First-principles data

Within HSE06, FeNi2 (10-10) [P-62m] (11.7 Å film) (remark: doubtful: it includes the strain energy of another functional's geometry) is found to have a surface energy of 1.87 J/m^2.

In2Ga2S3Se3 (100) [C2] (9.5 Å film) was studied in PET-OMAD-S (machine-learned potential), where its surface energy equals 0.28 J/m^2.